LiNbO3 (space group Pm), N substituting for O (2-fold site), 1 in 18
functional: hybrid DFT (HSE06)
calculated largest E_g near the Fermi energy: 2.047 eV
calculated gap between the highest occupied and lowest unoccupied levels: 2.047 eV
net magnetic moment of the simulation cell (spin only): 1 μ_B
largest local magnetic moment (spin contribution): 0.551 μ_B
expt.: undoped LiNbO3 (trigonal, R3c): band gap 4.2 eV (single crystal)